Relaxed structures from a DFT study of interstitial H near the interface of orthorhombic HfO2(100) on amorphous Al2O3

They can include metastable forms and reference structures, such as a clean host or a free molecule. Learned potentials proposed many of the starting structures, and made any amorphous part.

A periodic cell (Al54HHf50O181, net moment 1 μB), relaxed in r2SCAN:
286
Lattice="11.2608 0 0 0.0512 11.2991 0 0 0 24.4026" pbc="T T T"
O 6.175 1.591 0.099
O 7.093 3.963 0.054
O 3.614 8.157 0.109
O 7.485 8.677 0.112
O 4.506 10.722 0.089
O 1.401 3.412 0.165
O 4.666 4.468 0.232
O 8.597 6.108 0.167
O 10.054 10.053 0.363
O 8.924 2.178 0.476
O 11.094 6.473 0.521
O 1.834 10.967 0.521
Hf 6.401 11.073 0.964
Hf 1.907 1.672 1.138
Hf 4.135 6.377 1.057
Hf 8.828 4.252 1.155
Hf 11.064 8.343 1.23
Hf 1.075 5.075 1.421
Hf 5.522 3.039 1.467
Hf 7.527 7.206 1.512
Hf 3.257 9.703 1.47
Hf 9.842 0.629 1.553
O 3.771 1.803 1.816
O 8.156 10.898 1.96
O 10.608 4.02 2.062
O 1.554 8.556 2.063
O 5.913 6.144 2.215
O 9.432 7.91 2.409
O 0.44 1.149 2.492
O 2.81 5.631 2.517
O 5.098 10.185 2.464
O 7.308 3.408 2.554
O 6.055 1.208 2.683
O 3.871 7.968 2.714
O 1.638 3.388 2.763
O 8.349 5.655 2.783
O 10.566 10.23 2.823
O 0.403 6.362 3.12
O 7.098 8.513 3.121
O 2.664 10.882 3.14
O 9.379 1.758 3.217
O 4.885 3.924 3.233
Hf 4.344 0.646 3.723
Hf 8.799 9.633 3.701
Hf 11.12 2.893 3.773
Hf 2.126 7.411 3.782
Hf 6.585 5.119 3.856
Hf 7.538 1.841 4.079
Hf 3.069 4.08 4.112
Hf 9.859 6.353 4.083
Hf 5.322 8.629 4.093
Hf 0.818 10.866 4.103
O 3.159 2.01 4.62
O 0.945 8.822 4.637
O 7.688 11.066 4.611
O 9.961 4.313 4.654
O 5.43 6.58 4.687
O 0.149 1.302 5.127
O 2.406 5.826 5.117
O 9.182 8.093 5.079
O 4.674 10.375 5.111
O 6.908 3.543 5.178
O 5.776 1.309 5.337
O 1.299 3.552 5.375
O 8.064 5.819 5.365
O 3.549 8.101 5.352
O 10.318 10.348 5.384
O 8.789 2.026 5.827
O 4.311 4.288 5.843
O 11.066 6.558 5.822
O 6.583 8.828 5.814
O 2.059 11.052 5.851
Hf 1.938 1.802 6.398
Hf 8.709 4.077 6.402
Hf 4.211 6.356 6.394
Hf 10.969 8.628 6.39
Hf 6.486 10.874 6.375
Hf 9.947 0.618 6.726
Hf 5.476 2.873 6.734
Hf 0.965 5.138 6.718
Hf 7.738 7.407 6.713
Hf 3.248 9.667 6.745
O 6.053 6.241 7.243
O 3.765 1.695 7.277
O 10.533 3.968 7.287
O 1.536 8.511 7.262
O 8.29 10.758 7.279
O 0.465 1.146 7.748
O 2.739 5.654 7.697
O 9.517 7.932 7.747
O 7.247 3.413 7.757
O 5.068 10.161 7.781
O 6.129 1.146 7.987
O 1.629 3.382 8.001
O 8.419 5.656 7.97
O 3.9 7.92 7.972
O 10.643 10.186 7.98
O 9.357 1.755 8.471
O 4.901 3.991 8.46
O 0.388 6.241 8.461
O 7.169 8.466 8.469
O 2.718 10.721 8.502
Hf 4.373 0.582 9.013
Hf 11.073 2.851 9.013
Hf 6.598 5.152 8.996
Hf 2.116 7.376 8.984
Hf 8.868 9.677 9.036
Hf 3.102 4.03 9.33
Hf 9.846 6.353 9.343
Hf 7.563 1.849 9.408
Hf 5.37 8.56 9.384
Hf 0.851 10.844 9.363
O 5.344 6.516 9.822
O 3.309 2.037 9.925
O 0.932 8.746 9.901
O 7.688 11.095 9.919
O 9.984 4.317 9.97
O 2.418 5.739 10.229
O 11.215 1.241 10.398
O 6.921 3.591 10.35
O 9.246 8.082 10.394
O 8.011 5.856 10.539
O 4.698 10.325 10.504
O 5.745 1.322 10.646
O 1.284 3.467 10.621
O 3.5 8.053 10.635
O 10.271 10.355 10.593
O 6.692 8.843 11.028
O 8.73 2.026 11.192
O 4.317 4.275 11.207
O 11.05 6.568 11.187
O 2.004 10.816 11.252
Hf 1.841 1.552 11.366
Hf 8.57 4.136 11.634
Hf 4.072 6.287 11.605
Hf 11.018 8.7 11.603
Hf 6.508 10.833 11.645
Hf 0.803 5.012 11.857
Hf 7.836 7.389 11.942
Hf 9.993 0.644 12.096
Hf 5.302 2.745 12.115
Hf 3.37 9.532 12.091
O 5.888 6.772 12.359
O 3.406 1.933 12.647
O 10.401 4.066 12.613
O 8.374 10.631 12.591
O 2.339 5.911 12.713
O 1.465 8.502 12.785
O 0.417 1.592 12.915
O 7.04 3.443 12.962
O 6.103 0.956 13.134
O 8.34 5.696 13.111
O 9.641 8.039 13.083
O 10.957 10.277 13.135
O 5.203 9.797 13.225
O 3.795 7.698 13.387
O 1.36 3.857 13.844
O 7.378 8.247 13.84
O 9.379 1.944 13.881
Al 10.937 2.922 13.898
Al 5.609 7.797 13.854
O 2.835 10.413 13.892
Al 2.087 7.146 14.015
Al 8.715 9.519 13.954
Al 2.858 2.824 14.076
O 4.375 3.745 14.083
Al 1.159 9.893 14.145
Al 7.865 2.699 14.308
O 0.289 6.32 14.462
Al 6.342 0.332 14.739
Al 7.638 5.66 14.719
Al 10.099 7.282 14.677
O 5.906 6.042 14.82
Al 4.18 9.922 14.972
Al 4.447 5.103 15.15
O 7.788 10.566 15.151
O 2.747 5.789 15.338
O 1.565 8.396 15.274
O 8.091 4.085 15.422
Al 0.979 4.907 15.361
O 9.955 8.97 15.392
O 6.926 1.807 15.452
O 2.301 2.101 15.493
O 5.179 8.454 15.467
O 10.795 3.79 15.568
O 0.745 10.932 15.61
O 8.819 6.6 15.752
O 5.058 11.275 15.778
H 8.186 8.2 16.217
Al 1.611 0.918 16.471
O 3.234 9.905 16.527
Al 10.967 9.89 16.548
Al 9.38 3.857 16.643
Al 8.162 10.366 16.835
O 4.423 4.835 16.918
Al 2.208 8.602 16.918
Al 5.912 8.006 16.977
O 7.792 8.578 17.048
Al 7.27 1.977 17.137
O 1.161 5.197 17.198
O 9.024 2.232 17.288
Al 2.912 5.638 17.421
O 9.754 10.802 17.416
O 6.618 6.407 17.466
Al 4.325 10.985 17.455
O 7.208 0.282 17.703
O 0.426 1.362 17.739
Al 8.53 6.669 17.739
O 3.149 7.36 17.718
O 2.785 0.688 17.807
O 0.716 9.124 17.788
O 6.398 3.17 17.924
Al 5.873 4.795 17.917
O 5.393 9.377 17.906
O 9.007 4.948 17.988
O 10.268 7.103 18.239
Al 10.036 1.117 18.285
Al 0.23 5.821 18.571
O 5.016 0.237 19.021
Al 1.631 1.106 19.126
O 3.116 5.343 19.26
Al 0.039 8.31 19.276
Al 6.874 0.114 19.431
O 1.232 6.993 19.431
Al 5.001 9.242 19.595
O 1.681 2.86 19.7
O 5.814 4.917 19.678
O 7.981 6.759 19.678
Al 3.072 7.23 19.727
O 10.168 2.159 19.777
O 10.842 4.758 19.815
O 5.001 7.485 19.831
O 3.216 9.187 19.802
O 8.802 0.211 19.88
O 0.517 11.149 19.925
Al 9.041 5.098 20.008
O 9.771 8.875 20.1
Al 3.057 3.886 20.212
O 4.435 2.816 20.304
O 8.073 3.699 20.323
Al 6.287 6.438 20.325
O 6.456 9.983 20.34
Al 4.402 1.07 20.438
O 6.798 1.608 20.355
Al 0.116 3.211 20.416
O 2.722 0.566 20.484
Al 6.242 3.356 20.48
Al 8.579 1.991 20.622
Al 10.225 10.55 20.636
Al 2.046 10.215 20.718
O 0.809 8.918 20.946
Al 8.891 7.68 21.155
O 9.269 5.974 21.587
O 3.032 7.165 21.77
O 4.976 0.296 21.944
O 2.533 4.295 21.908
O 7.716 8.684 22.029
O 0.244 2.761 22.116
O 6.403 6.235 22.056
Al 6.313 10.274 22.095
O 6.201 3.491 22.285
O 8.723 2.054 22.383
O 0.475 6.33 22.422
Al 0.297 8.086 22.4
O 2.766 10.078 22.394
O 10.258 10.568 22.382
O 5.277 8.871 22.515
Al 2.14 5.893 22.628
Al 3.581 8.535 22.79
Al 1.817 2.992 22.909
O 9.843 7.983 22.869
Al 3.636 0.144 23.115
Al 6.561 7.759 23.099
Al 10.032 5.994 23.31
O 2.748 1.615 23.392
Al 7.289 2.475 23.407
Al 10.161 2.474 23.408
Al 6.02 4.96 23.394
Al 8.815 9.571 23.398
O 7.417 10.859 23.372
O 10.008 4.221 23.775
O 0.83 8.919 23.817
Al 0.275 10.664 23.796
O 11.12 1.118 24.225
O 5.882 6.664 24.306
O 2.425 5.835 24.353

A periodic cell (Al54HHf50O181, charge -1), relaxed in r2SCAN:
286
Lattice="11.2608 0 0 0.0512 11.2991 0 0 0 24.4026" pbc="T T T"
O 7.082 3.936 0.022
O 6.159 1.584 0.077
O 3.603 8.147 0.106
O 7.485 8.67 0.12
O 4.484 10.732 0.097
O 1.373 3.395 0.164
O 4.664 4.463 0.217
O 8.576 6.091 0.155
O 10.047 10.045 0.371
O 8.95 2.168 0.508
O 11.076 6.45 0.531
O 1.808 10.949 0.536
Hf 6.394 11.059 0.936
Hf 1.888 1.654 1.128
Hf 8.814 4.231 1.137
Hf 4.122 6.366 1.051
Hf 11.049 8.323 1.217
Hf 5.51 3.027 1.449
Hf 1.059 5.058 1.423
Hf 9.833 0.613 1.548
Hf 7.51 7.183 1.5
Hf 3.24 9.689 1.458
O 3.755 1.796 1.806
O 8.139 10.885 1.962
O 10.587 4.017 2.069
O 1.532 8.541 2.066
O 5.895 6.122 2.211
O 9.417 7.891 2.404
O 0.423 1.134 2.487
O 7.288 3.394 2.539
O 2.8 5.614 2.522
O 5.086 10.166 2.455
O 6.04 1.195 2.667
O 3.852 7.952 2.707
O 1.619 3.372 2.762
O 8.331 5.637 2.775
O 10.544 10.212 2.837
O 0.392 6.341 3.126
O 7.08 8.492 3.111
O 2.649 10.867 3.135
O 9.364 1.741 3.222
O 4.868 3.902 3.225
Hf 4.328 0.634 3.704
Hf 8.772 9.615 3.688
Hf 11.1 2.877 3.766
Hf 6.565 5.102 3.847
Hf 2.11 7.394 3.775
Hf 7.52 1.826 4.064
Hf 3.053 4.064 4.105
Hf 9.84 6.333 4.066
Hf 5.304 8.617 4.077
Hf 0.802 10.845 4.097
O 3.143 1.994 4.61
O 0.932 8.801 4.645
O 7.677 11.053 4.61
O 9.945 4.298 4.652
O 5.405 6.565 4.676
O 0.13 1.282 5.112
O 2.387 5.811 5.118
O 9.165 8.073 5.069
O 4.654 10.36 5.093
O 6.893 3.523 5.167
O 5.757 1.292 5.326
O 8.045 5.8 5.346
O 3.526 8.089 5.346
O 1.284 3.535 5.375
O 10.311 10.324 5.405
O 8.771 2.01 5.825
O 4.293 4.274 5.837
O 11.046 6.538 5.82
O 6.567 8.815 5.793
O 2.052 11.041 5.832
Hf 1.914 1.783 6.385
Hf 8.695 4.067 6.393
Hf 4.191 6.339 6.386
Hf 10.94 8.596 6.389
Hf 6.467 10.86 6.365
Hf 9.916 0.602 6.719
Hf 5.455 2.856 6.726
Hf 0.946 5.12 6.718
Hf 7.723 7.387 6.692
Hf 3.23 9.655 6.723
O 6.037 6.209 7.219
O 3.74 1.692 7.266
O 10.517 3.95 7.281
O 1.502 8.536 7.288
O 8.264 10.749 7.283
O 0.446 1.102 7.714
O 7.228 3.399 7.742
O 2.722 5.636 7.696
O 9.485 7.912 7.742
O 5.024 10.162 7.751
O 8.409 5.639 7.95
O 6.108 1.136 7.976
O 1.589 3.364 8.014
O 3.874 7.913 7.952
O 10.588 10.147 8.015
O 7.133 8.458 8.413
O 9.353 1.745 8.465
O 4.873 3.943 8.469
O 0.376 6.25 8.45
O 2.665 10.744 8.48
Hf 4.35 0.578 9.007
Hf 11.047 2.841 9.024
Hf 6.588 5.134 8.978
Hf 2.106 7.362 8.99
Hf 8.781 9.662 9.074
Hf 3.069 3.991 9.345
Hf 9.838 6.357 9.342
Hf 0.809 10.75 9.297
Hf 7.551 1.848 9.396
Hf 5.353 8.547 9.368
O 5.317 6.495 9.771
O 3.141 1.941 9.904
O 0.913 8.75 9.931
O 7.656 11.13 9.913
O 9.983 4.325 9.954
O 2.394 5.719 10.214
O 0.152 1.179 10.275
O 6.933 3.585 10.333
O 9.27 8.078 10.396
O 4.698 10.304 10.41
O 7.999 5.865 10.497
O 5.679 1.35 10.633
O 3.479 8.041 10.609
O 10.215 10.379 10.61
O 1.259 3.458 10.675
O 6.793 8.867 10.913
O 8.815 2.03 11.135
O 4.289 4.221 11.173
O 11.035 6.575 11.207
O 2.078 10.878 11.171
Hf 1.826 1.548 11.497
Hf 8.561 4.146 11.617
Hf 4.082 6.269 11.567
Hf 6.414 10.827 11.631
Hf 10.986 8.716 11.671
Hf 0.801 5.025 11.888
Hf 7.842 7.387 11.929
Hf 9.935 0.599 12.143
Hf 3.352 9.5 12.127
Hf 5.285 2.744 12.162
O 5.892 6.785 12.272
O 10.362 4.099 12.615
O 8.291 10.701 12.646
O 3.332 1.989 12.73
O 2.399 5.845 12.703
O 0.342 1.641 12.892
O 7.061 3.358 12.921
O 1.42 8.438 12.882
O 5.225 9.666 12.919
O 8.293 5.686 13.048
O 11.077 10.363 13.041
O 5.875 0.926 13.135
O 9.621 8.119 13.164
O 3.811 7.639 13.288
O 1.317 3.867 13.782
Al 5.546 7.818 13.81
O 7.301 8.175 13.81
O 9.336 1.952 13.921
Al 10.875 2.967 13.902
O 2.81 10.358 13.906
Al 8.314 9.599 14.043
Al 2.861 2.97 14.121
O 4.457 3.747 14.068
Al 2.198 7.067 14.052
Al 1.079 9.801 14.247
Al 7.827 2.728 14.356
O 0.456 6.326 14.48
Al 7.702 5.81 14.704
Al 10.318 7.396 14.698
Al 5.994 0.426 14.803
O 5.931 6.08 14.756
Al 4.547 5.09 15.178
O 7.265 10.54 15.181
O 2.821 5.641 15.336
O 2.334 8.338 15.341
Al 3.781 9.704 15.297
H 9.299 9.716 15.312
O 8.054 4.17 15.387
Al 1.04 4.857 15.391
O 5.152 8.504 15.447
O 11.145 8.798 15.353
O 6.785 1.864 15.456
O 2.253 2.451 15.617
O 10.777 3.842 15.555
O 8.995 6.671 15.663
O 0.925 11.065 15.658
O 4.634 0.013 15.762
Al 1.674 1.123 16.506
Al 9.343 3.971 16.614
Al 11.158 10.006 16.63
Al 8.215 10.29 16.686
O 4.53 4.81 16.937
Al 6.135 8.16 16.903
O 3.137 9.93 16.947
Al 7.275 1.968 17.133
Al 2.25 8.499 17.112
O 9.03 2.306 17.2
O 1.213 5.176 17.221
O 7.89 8.622 17.191
O 6.686 6.462 17.361
O 9.811 10.859 17.35
Al 2.99 5.541 17.471
Al 4.293 11.1 17.525
Al 8.581 6.895 17.577
O 7.316 0.28 17.667
O 2.845 0.93 17.832
O 0.452 1.412 17.772
O 3.184 7.249 17.837
Al 6.021 4.851 17.881
O 8.948 5.071 17.938
O 0.772 9.137 17.908
O 5.42 9.409 17.889
O 6.474 3.184 17.977
Al 10.035 1.181 18.177
O 10.323 7.114 18.251
Al 0.259 5.816 18.573
O 5.087 0.326 18.983
Al 1.656 1.12 19.168
O 3.133 5.272 19.31
Al 0.061 8.28 19.328
Al 6.919 0.072 19.386
O 1.246 6.949 19.497
Al 5.013 9.174 19.549
O 5.873 4.945 19.64
O 10.137 2.113 19.739
O 7.971 6.805 19.709
O 1.659 2.84 19.783
O 10.807 4.725 19.753
Al 3.099 7.165 19.769
O 3.241 9.147 19.845
Al 9.009 5.142 19.922
O 5.003 7.451 19.878
O 8.77 0.16 19.956
O 0.561 11.161 19.982
O 9.806 8.868 20.138
O 6.799 1.592 20.341
O 4.455 2.819 20.305
O 8.107 3.694 20.303
Al 3.053 3.84 20.263
Al 6.316 6.444 20.337
O 6.409 9.982 20.33
Al 4.477 1.075 20.436
Al 0.057 3.193 20.4
Al 6.268 3.359 20.386
O 2.796 0.534 20.471
Al 8.565 1.962 20.615
Al 10.236 10.556 20.639
Al 2.074 10.199 20.722
O 0.84 8.901 20.977
Al 8.876 7.676 21.132
O 9.291 5.973 21.557
O 3.054 7.124 21.801
O 5.007 0.312 21.968
O 2.524 4.267 21.95
O 7.722 8.699 22.032
O 0.19 2.749 22.109
O 6.42 6.24 22.072
Al 6.323 10.264 22.077
O 6.185 3.513 22.227
O 8.688 2.042 22.39
O 0.473 6.318 22.44
Al 0.284 8.075 22.408
O 2.774 10.071 22.41
O 10.264 10.549 22.393
O 5.286 8.876 22.545
Al 2.133 5.871 22.645
Al 3.589 8.524 22.781
Al 1.766 2.963 22.902
O 9.834 7.964 22.901
Al 3.643 0.146 23.096
Al 6.567 7.761 23.105
Al 7.211 2.476 23.328
Al 10.014 5.981 23.285
O 2.713 1.592 23.388
Al 10.127 2.458 23.412
Al 6.018 4.961 23.371
Al 8.819 9.561 23.392
O 7.412 10.848 23.383
O 9.989 4.209 23.771
O 0.824 8.903 23.828
Al 0.27 10.649 23.795
O 11.114 1.104 24.218
O 5.874 6.667 24.313
O 2.409 5.821 24.373

A periodic cell (Al54HHf50O181, net moment 1 μB), relaxed in r2SCAN:
286
Lattice="11.2608 0 0 0.0512 11.2991 0 0 0 24.4026" pbc="T T T"
O 7.089 3.95 0.021
O 6.169 1.59 0.083
O 3.61 8.155 0.11
O 7.479 8.683 0.121
O 4.497 10.736 0.094
O 1.382 3.408 0.153
O 4.668 4.469 0.229
O 8.586 6.103 0.154
O 10.054 10.05 0.37
O 8.963 2.179 0.509
O 11.087 6.461 0.524
O 1.823 10.958 0.534
Hf 6.407 11.062 0.937
Hf 1.901 1.668 1.122
Hf 8.826 4.239 1.133
Hf 4.13 6.372 1.051
Hf 11.063 8.331 1.219
Hf 1.068 5.067 1.412
Hf 9.846 0.621 1.548
Hf 5.519 3.032 1.455
Hf 7.522 7.194 1.5
Hf 3.253 9.698 1.461
O 3.766 1.8 1.813
O 8.152 10.894 1.967
O 10.6 4.027 2.069
O 1.548 8.549 2.065
O 5.907 6.137 2.214
O 9.428 7.9 2.403
O 0.439 1.142 2.486
O 7.301 3.4 2.54
O 2.808 5.622 2.515
O 5.1 10.172 2.458
O 6.053 1.201 2.676
O 3.867 7.958 2.714
O 1.634 3.38 2.759
O 8.345 5.644 2.775
O 10.563 10.218 2.834
O 0.404 6.352 3.122
O 7.096 8.499 3.121
O 2.666 10.869 3.143
O 9.38 1.746 3.227
O 4.883 3.913 3.23
Hf 4.344 0.635 3.708
Hf 8.791 9.622 3.687
Hf 11.115 2.883 3.762
Hf 6.582 5.107 3.845
Hf 2.124 7.398 3.772
Hf 7.535 1.829 4.065
Hf 3.067 4.068 4.103
Hf 9.854 6.339 4.064
Hf 5.319 8.618 4.081
Hf 0.819 10.851 4.094
O 3.163 1.998 4.618
O 0.948 8.807 4.643
O 7.692 11.055 4.619
O 9.962 4.303 4.656
O 5.427 6.568 4.687
O 0.151 1.287 5.116
O 2.406 5.813 5.116
O 9.183 8.078 5.072
O 4.675 10.362 5.106
O 6.911 3.528 5.171
O 5.776 1.295 5.339
O 1.302 3.537 5.379
O 8.06 5.808 5.354
O 3.545 8.09 5.354
O 10.324 10.33 5.401
O 8.789 2.015 5.832
O 4.311 4.274 5.846
O 11.065 6.541 5.819
O 6.581 8.817 5.814
O 2.07 11.041 5.843
Hf 1.942 1.784 6.385
Hf 8.711 4.069 6.391
Hf 4.211 6.339 6.387
Hf 10.965 8.598 6.377
Hf 6.485 10.861 6.369
Hf 9.943 0.611 6.709
Hf 5.474 2.858 6.731
Hf 0.961 5.121 6.713
Hf 7.738 7.389 6.699
Hf 3.253 9.654 6.728
O 6.054 6.218 7.24
O 3.766 1.685 7.281
O 10.533 3.948 7.286
O 1.528 8.53 7.28
O 8.285 10.758 7.292
O 0.47 1.106 7.721
O 2.737 5.635 7.697
O 9.507 7.918 7.744
O 7.249 3.395 7.753
O 5.051 10.159 7.778
O 6.131 1.133 7.999
O 1.611 3.366 8.024
O 8.426 5.638 7.956
O 3.896 7.91 7.966
O 10.622 10.151 7.996
O 9.378 1.736 8.481
O 4.895 3.947 8.481
O 0.392 6.245 8.451
O 7.165 8.46 8.455
O 2.698 10.738 8.499
Hf 4.377 0.571 9.02
Hf 11.07 2.846 9.024
Hf 6.606 5.13 8.987
Hf 2.121 7.355 8.982
Hf 8.832 9.67 9.047
Hf 3.089 3.998 9.345
Hf 9.849 6.359 9.333
Hf 0.831 10.765 9.286
Hf 7.575 1.836 9.401
Hf 5.374 8.54 9.38
O 5.345 6.493 9.801
O 3.175 1.948 9.903
O 0.929 8.751 9.902
O 7.686 11.104 9.946
O 10.007 4.323 9.967
O 2.429 5.723 10.22
O 0.181 1.192 10.287
O 6.958 3.57 10.347
O 9.261 8.087 10.397
O 8.019 5.858 10.508
O 4.723 10.302 10.48
O 3.511 8.034 10.623
O 10.267 10.382 10.595
O 5.711 1.327 10.668
O 1.294 3.469 10.7
O 6.728 8.846 11.003
O 8.83 2.012 11.156
O 4.329 4.225 11.195
O 11.057 6.574 11.178
O 2.089 10.882 11.17
Hf 1.871 1.562 11.49
Hf 8.59 4.145 11.62
Hf 4.093 6.259 11.589
Hf 11.007 8.704 11.63
Hf 6.495 10.816 11.671
Hf 0.797 5.035 11.903
Hf 7.857 7.387 11.941
Hf 9.971 0.606 12.136
Hf 3.381 9.518 12.073
Hf 5.336 2.74 12.16
O 5.888 6.779 12.32
O 10.398 4.069 12.63
O 3.415 1.951 12.708
O 2.392 5.875 12.709
O 1.5 8.498 12.74
O 8.396 10.622 12.659
O 0.404 1.611 12.908
O 7.09 3.391 12.939
O 8.303 5.679 13.056
O 9.662 8.05 13.131
O 11.062 10.308 13.076
O 6.11 0.934 13.165
O 5.193 9.792 13.155
O 3.805 7.696 13.387
O 7.356 8.218 13.807
O 9.392 1.927 13.903
Al 10.927 2.941 13.923
O 1.372 3.837 13.875
Al 5.605 7.758 13.86
O 2.852 10.422 13.858
Al 2.106 7.135 13.99
Al 8.645 9.47 14.047
Al 2.9 2.871 14.138
O 4.419 3.773 14.089
Al 1.187 9.897 14.153
Al 7.891 2.714 14.335
O 0.336 6.305 14.333
Al 7.662 5.727 14.697
Al 6.367 0.346 14.795
O 5.91 6.062 14.773
Al 10.208 7.345 14.784
Al 4.197 9.93 14.959
Al 4.465 5.137 15.162
O 1.559 8.396 15.24
O 7.741 10.525 15.225
O 2.754 5.798 15.33
O 8.062 4.132 15.388
Al 0.979 4.937 15.36
O 9.975 9.076 15.379
O 6.944 1.828 15.474
O 2.375 2.107 15.533
O 5.236 8.498 15.451
O 10.77 3.854 15.558
O 0.77 10.964 15.597
O 8.865 6.596 15.704
O 4.989 0.001 15.77
Al 1.668 0.911 16.478
O 3.209 9.921 16.477
Al 9.338 3.989 16.625
H 10.969 7.171 16.626
Al 10.972 9.963 16.561
O 4.43 4.847 16.917
Al 2.197 8.614 16.9
Al 8.179 10.273 16.916
Al 6.077 8.121 16.957
Al 7.285 1.988 17.165
O 9.035 2.334 17.246
O 1.17 5.188 17.201
O 7.816 8.604 17.3
Al 2.919 5.643 17.432
O 6.605 6.439 17.406
O 9.772 10.882 17.434
Al 4.326 10.967 17.454
Al 8.487 6.86 17.631
O 7.261 0.298 17.729
O 0.477 1.41 17.715
O 3.082 7.366 17.729
O 2.789 0.651 17.836
O 0.723 9.168 17.788
O 6.412 3.199 17.931
Al 5.907 4.841 17.889
O 5.31 9.392 17.881
O 8.95 5.073 17.965
Al 10.077 1.224 18.165
O 10.288 7.144 18.235
Al 0.237 5.825 18.579
O 5.026 0.259 19.002
Al 1.641 1.105 19.144
O 3.096 5.346 19.265
Al 0.068 8.348 19.296
Al 6.873 0.101 19.446
O 1.212 6.993 19.462
Al 4.971 9.236 19.573
O 10.134 2.105 19.743
O 1.653 2.858 19.712
O 5.82 4.953 19.651
O 7.952 6.805 19.693
Al 3.055 7.237 19.726
O 10.799 4.734 19.764
O 4.965 7.49 19.837
O 3.194 9.197 19.806
Al 8.991 5.133 19.941
O 0.525 11.159 19.945
O 8.707 0.168 20.037
O 9.794 8.883 20.113
Al 3.031 3.887 20.211
O 6.752 1.625 20.346
O 4.419 2.836 20.275
O 8.075 3.694 20.296
Al 6.274 6.469 20.318
O 6.409 9.967 20.334
Al 4.432 1.088 20.427
Al 0.065 3.193 20.392
Al 6.23 3.38 20.418
O 2.743 0.58 20.502
Al 8.543 1.967 20.622
Al 10.204 10.575 20.644
Al 2.049 10.233 20.733
O 0.828 8.924 20.963
Al 8.871 7.688 21.127
O 9.271 5.981 21.554
O 3.027 7.162 21.78
O 4.993 0.312 21.949
O 2.511 4.288 21.91
O 7.717 8.703 22.033
O 0.205 2.748 22.097
O 6.392 6.254 22.054
Al 6.318 10.267 22.084
O 6.162 3.521 22.241
O 8.685 2.066 22.391
O 0.466 6.328 22.423
Al 0.285 8.087 22.396
O 2.769 10.085 22.407
O 10.27 10.557 22.394
O 5.275 8.88 22.537
Al 2.13 5.889 22.627
Al 3.576 8.535 22.788
Al 1.782 2.979 22.89
O 9.834 7.976 22.881
Al 3.645 0.156 23.101
Al 6.559 7.767 23.1
Al 7.211 2.49 23.335
Al 10.017 5.991 23.281
O 2.73 1.612 23.392
Al 10.136 2.466 23.408
Al 6.013 4.974 23.376
Al 8.821 9.569 23.392
O 7.413 10.857 23.378
O 10 4.219 23.765
O 0.829 8.909 23.82
Al 0.278 10.656 23.795
O 11.124 1.111 24.214
O 5.883 6.667 24.309
O 2.42 5.83 24.354
